Calculated properties

half-monolayer (2×1) phase of O in triply coordinated sites on Mo(110), C atom (bonded to 3 H and C; one of 3 alike) of intact adsorbed tBuCOOH, adsorption density 0.89 nm⁻² by r2SCAN ΔSCF on r2SCAN+rVV10 geometries (remark: its lab check passed, but had no case like this; the hole is probably overscreened in this small cell; a charge-transfer final state, so the main line may lie higher) → C 1s BE (vs. EF, one-point calibration to experiment) 285.62 eV
amorphous SiO2 surface with OH at an areal density of 4.1 nm⁻², C atom (in a molecule with no bond to the surface; bonded to 3 H and C) of intact adsorbed BuOH, adsorption density 0.69 nm⁻² by r2SCAN ΔSCF on r2SCAN+rVV10 geometries (remark: its lab check passed, but had no case like this; one small patch, and a learned potential made the glass; the surface is metastable, as it has a lower form) → C 1s BE (vs. E_vac of the adsorbate-free surface, one-point calibration to experiment) 289.44 eV